DFT results

| crystal | space group | system | method | remark | result |
|---|---|---|---|---|---|
| ZnSnTe2 | R-3m, no. 166 | - | r2SCAN+rVV10 | - | volume 27.1 Å³ per atom |
| Rb2ZnSnTe4 | I-42m, no. 121 | same cell size and shape as Rb2ZnGeTe4 | DFT (LDA) | - | calculated smallest direct gap 0.962 eV |
| CsMgAgSe2 | Cmme | - | DFT-r2SCAN | - | lattice constant a 6.411 Å; lattice constant b 14.74 Å; lattice constant c 6.466 Å; density 4.599 g/cm³; mean distance to the nearest neighbour 2.755 Å; mean distance from Mg to its 4 nearest neighbours 2.599 Å |
| Nb4N5 | I4/m | -0.75% uniaxial strain along [100] | HSEsol | - | density of states within about 0.2 eV of the Fermi level 0.146 states/eV per atom; energy relative to the unstrained cell 1.057 meV/atom; uniaxial stress, positive in tension -4.192 GPa |
| As4Se3 | R-3m, no. 166 | - | vdW-DF-cx | - | volume 23.2 Å³ per atom |
| Sc2AlN3 | Immm, no. 71 | pressure: 4 GPa | BEEF-vdW | - | volume 10.4 Å³ per atom |
| Ca2PtP | Amm2 | - | PET-OMat-S (machine-learned potential) | - | formation energy -0.99 eV per atom |
| TiWPtAl3 | Amm2, no. 38 | - | DFT-PBEsol | - | bulk modulus 171 GPa |
| Cd2Hg2STe3 | Pmm2 | - | DFT-HSE06 | - | calculated band gap 0.62 eV |
| In4Ga2As3PSb2 | P1, no. 1 | - | PET-OMAD-S (machine-learned potential) | - | bulk modulus 53 GPa |
| ordered In0.75Ga0.25P0.5Sb0.5 | C2/m, no. 12 | - | DFT (LDA) | - | volume 22.3 Å³ per atom |
| Mn2PtSn | F-43m, no. 216 | - | DFT-PBEsol | not the ground state | net magnetic moment 1.01 μB per atom |